First-principles data

* reaction intermediate for In–As bond cleavage by OH⁻ in the InAs cluster model In(OH)2(H2O)-AsH2 in aqueous solution, 1 further explicit water, etchant at 1 mol/L, hydrolysis; at this point: with the bond broken and no new group other than water on the metal: B3LYP-D4/C-PCM In–As_LG distance (LG: leaving group) 4.271 Å
* TS2 of H2O2-mediated oxidation of the In-As bond in the In(OH)2(H2O)-AsH2 cluster (InAs model) in aqueous solution, 2 further explicit waters, etchant at 1 mol/L, multistep oxidation; at this point: As-O forms, In-As breaks, O-O breaks and H transfer: B3LYP-D4/C-PCM In–As_LG distance (LG: leaving group) 2.801 Å, magnitude of the imaginary vibrational frequency 558 cm-1